When a neutral S vacancy (site 2 of 3) in MgCd4S5 (space group I-4m2) (30-atom cell) is calculated with WC, the computed widest gap in the density of states around E$_{F}$ is 1.524 eV and the computed ε(lowest unoccupied) − ε(highest occupied) is 1.524 eV.